## ScPdIn2 (P4/mmm)
DFT (r2SCAN) results
remark: doubtful
electronic DOS in a window of about ±0.2 eV centered on the Fermi energy: 0.651 states/eV per atom

## NiAs-type SnCu (No. 194), +2.4% biaxial strain in the (10-10) plane
optB88-vdW results
electronic DOS in a window of about ±0.2 eV centered on the Fermi energy: 0.366 states/eV per atom
mean Fermi velocity ⟨v_F⟩: 11.11 10⁵ m/s
strain energy: 7.004 meV atom⁻¹
mean in-plane stress (negative in compression): 2.110 GPa

## Pd2Sn3 (No. 164), on the lattice of Pd2Ga3
DFT (r2SCAN) results
electronic DOS in a window of about ±0.2 eV centered on the Fermi energy: 0.347 states/eV per atom

## AuAg2Zn (P4/mmm), on the lattice of AuCu2Zn
hybrid DFT (HSE06) results
electronic DOS in a window of about ±0.2 eV centered on the Fermi energy: 0.221 states/eV per atom
mean Fermi velocity ⟨v_F⟩: 13.14 10⁵ m/s